Calculated properties

compound, symmetry, system, observed, method, result
chalcopyrite magnesium germanium phosphide, -, -, "MgGeP2 (sphalerite, F-43m): band gap 2.0 eV", HSE, calculated direct band gap 2.07 eV
Ba4F10Pd, "I4/m, no. 87", spin-unpolarized, -, HSE, calculated direct band gap 4.54 eV; volumetric mass density 5.10 g/cm3
CeCo4Mg, "F-43m, no. 216", -, -, GGA-PBE, formation energy -0.1 eV atom⁻¹
silver selenide, "F-43m, no. 216", -, "Ag2Se (P212121): cohesive energy 2.91 eV per atom (heats of formation); Ag2Se (α, orthorhombic, P212121): density 8.25 g/cm³ (pycnometric)", GGA-PBE, volumetric mass density 1.57 g/cm3; energy relative to the most stable decomposition products 192 meV per atom; cohesive energy (E_coh) 2.46 eV atom⁻¹
B5Ce2Ti, "Pmma, no. 51", -, -, GGA-PBE, K0 134 GPa
B3FeHf, "Cmcm, no. 63", -, -, r²SCAN, shear modulus 201 GPa; Young's modulus 461 GPa
ThCr2Si2-type KNi2Se2, I4/mmm, -, -, GGA-PBE, formation energy -0.5 eV atom⁻¹
Mn2NaSbTe, "P4/nmm, no. 129", -, -, r²SCAN+rVV10, total magnetic moment per atom 0.0 Bohr magnetons per atom
GaK2LiP2, "Ibam, no. 72", -, -, GGA-PBE, total magnetic moment per atom 0.0 Bohr magnetons per atom
Li2SnO3, C2/c, -, -, r²SCAN+U, atomic volume 10 Å³ per atom
ThGe2, Cmmm, -, -, r²SCAN, K0 95 GPa
O6Pa2Sr, "I4/mmm, no. 139", -, -, r²SCAN, volumetric mass density 8.68 g/cm3; cohesive energy (E_coh) 7.33 eV atom⁻¹
BN4NiSc4, "P4/nmm, no. 129", -, -, GGA-PBE, volumetric mass density 4.61 g/cm3; energy relative to the most stable decomposition products 18 meV per atom; cohesive energy (E_coh) 6.43 eV atom⁻¹; D(EF) 0.22 per eV per atom
Cr2KNO2, "R-3m, no. 166", -, -, r²SCAN, total magnetic moment per atom 0.0 Bohr magnetons per atom
Ac2CaP2, "P4/nmm, no. 129", -, -, r²SCAN, atomic volume 34 Å³ per atom
Li2LuScTe4, "P-3m1, no. 164", -, -, r²SCAN+rVV10, atomic volume 26 Å³ per atom